{"compound": "Y2IrNi3", "space_group": "R-3m", "system": "in the unit cell of Sc2IrNi3", "method": "DFT (PBEsol)", "remark": "doubtful", "Drude plasma energy (mean over directions) [eV]": 4.005, "Drude plasma energy (in the basal plane) [eV]": 4.009, "Drude plasma energy (along c) [eV]": 3.997}
{"compound": "K3PbSe3", "space_group": "C2/m", "method": "r2SCAN meta-GGA", "density [g/cm³]": 3.754, "mean distance to the nearest neighbour [Å]": 2.923, "lattice constant a [Å]": 9.366, "lattice constant b [Å]": 13.35, "lattice constant c [Å]": 8.917, "β of the conventional cell [°]": 117.0}